Computed values

We ran RPBE//r2SCAN+rVV10 on the reaction OH(surface) + HBr(g) → Br(surface) + H2O(g) on hydroxylated monoclinic ZrO2(001), with 7.5 bridging OH per nm², after replacing 7.5 OH per nm² by Br (1.07 nm² cell) (remark: not checked against measurements) and found that its mean reaction energy (from zero up to this coverage) is 0.37 eV and its mean reaction energy (from 5.6 per nm² up to this coverage) is 1.24 eV.
We ran LAK on r2SCAN geometries on an O atom (bonded to 4 In at 2.10 to 2.50 Å) in amorphous In-Ga oxide (In:Ga = 1:2) (defect-free, quenched sample 6) (remark: such values missed their lab check; a learned potential made the glass) and found that its quadrupole coupling C_Q of ¹⁷O is 2.80 MHz.